First-principles data

Task: estimate the PBEsol on HSE06 geometries result for the Lu_Hf defect in ferroelectric orthorhombic hafnium dioxide (0 charge state, S = 1/2, symmetry close to C1) (remark: a lower, rearranged state exists; the defect's images may have set the spin's place; the electron may be partly the host's own).
Answer: summed spin population Σρ(Hf) -0.03 electrons, summed spin population Σρ(Lu) 0.02 electrons and summed spin population Σρ(O) 1.01 electrons